{"compound": "double perovskite strontium magnesium tungstate", "space_group": "I4/m", "system": "temperature: 300", "method": "r2SCAN+U", "maximum directional κL at room temperature from the r2SCAN+U phonon Boltzmann transport equation [W m⁻¹ K⁻¹]": 3.01, "average κL at room temperature without isotope scattering (r2SCAN+U, phonon BTE) [W m⁻¹ K⁻¹]": 2.67, "Γ_4ph/Γ_total of heat-carrying phonons at room temperature (r2SCAN+U, BTE) [%]": 18.6, "mean free path at which the normalized cumulative κph reaches 0.5 at room temperature in r²SCAN+U BTE calculations [nm]": 2.7, "r2SCAN+U phonon thermal conductivity in the a direction at room temperature from Boltzmann transport theory [W m⁻¹ K⁻¹]": 2.46, "lattice thermal conductivity along the b axis at room temperature (BTE, r2SCAN+U) [W m⁻¹ K⁻¹]": 2.46}
{"compound": "Ga2Si4O11", "space_group": "P-1", "method": "r2SCAN+rVV10", "atomic volume [Å^3/atom]": 13.4}
{"compound": "HfZr4N5(001) surface", "space_group": "I4/m", "method": "r2SCAN", "work function [eV]": 2.15}
{"compound": "Ti5GaSb3(10-10) surface", "space_group": "P6_3/mcm", "method": "r2SCAN", "work function [eV]": 4.35}